Relaxed structures from a DFT study of the reaction RhF6* → RhF5* + F* on Al/Rh-terminated RhAl(110) precovered with 15.8 Al per nm²

They can include metastable forms and reference structures, such as a clean host or a free molecule. Learned potentials proposed many of the starting structures, and made any amorphous part.

A slab (Al48Rh32), relaxed in rev-vdW-DF2 with the first 32 atoms held:
80
Lattice="10.3569 0 0 -3.4523 9.7646 0 0 0 25" pbc="T T F"
Rh 0.863 1.221 6
Al 3.452 1.221 6
Rh 6.042 1.221 6
Al 8.631 1.221 6
Al 0 3.662 6
Rh 2.589 3.662 6
Al 5.178 3.662 6
Rh 7.768 3.662 6
Rh -0.863 6.103 6
Al 1.726 6.103 6
Rh 4.315 6.103 6
Al 6.905 6.103 6
Al -1.726 8.544 6
Rh 0.863 8.544 6
Al 3.452 8.544 6
Rh 6.042 8.544 6
Al 0 0 8.114
Rh 2.589 0 8.114
Al 5.178 0 8.114
Rh 7.768 0 8.114
Rh -0.863 2.441 8.114
Al 1.726 2.441 8.114
Rh 4.315 2.441 8.114
Al 6.905 2.441 8.114
Al -1.726 4.882 8.114
Rh 0.863 4.882 8.114
Al 3.452 4.882 8.114
Rh 6.042 4.882 8.114
Rh -2.589 7.324 8.114
Al 0 7.324 8.114
Rh 2.589 7.324 8.114
Al 5.179 7.324 8.114
Rh 0.855 1.221 10.227
Al 3.441 1.208 10.228
Rh 6.053 1.217 10.194
Rh 2.577 3.666 10.196
Al 5.189 3.674 10.226
Rh 7.777 3.661 10.226
Rh -0.871 6.103 10.227
Al 1.714 6.091 10.228
Rh 4.327 6.1 10.194
Rh 0.85 8.548 10.196
Rh 6.051 8.543 10.226
Al 3.463 8.556 10.226
Al 8.636 1.222 10.272
Al -0.004 3.66 10.275
Al 6.91 6.105 10.272
Al -1.73 8.543 10.275
Al 5.179 0.001 12.305
Rh 4.316 2.442 12.28
Al 6.905 2.419 12.309
Al 1.724 2.465 12.311
Al -1.724 4.879 12.336
Al 3.453 4.884 12.305
Al -0.002 7.347 12.311
Rh 2.59 7.324 12.28
Al 5.179 7.301 12.309
Al -3.45 9.762 12.336
Rh 2.606 0.012 12.426
Rh 0.88 4.894 12.426
Rh 6.025 4.873 12.414
Rh 4.299 9.756 12.414
Rh 9.494 2.438 12.458
Rh 7.768 7.321 12.458
Al 3.328 1.574 14.485
Al 5.296 3.348 14.475
Al 1.601 6.456 14.485
Al 3.57 8.231 14.475
Al 8.921 0.298 14.793
Al 6.217 0.905 14.819
Al 0.46 2.168 14.835
Al 8.164 2.761 14.828
Al 2.403 4.019 14.819
Al -0.296 4.632 14.82
Al 7.195 5.18 14.792
Al 4.491 5.787 14.818
Al -1.266 7.05 14.835
Al 6.438 7.643 14.828
Al 0.677 8.901 14.819
Al -2.022 9.514 14.82
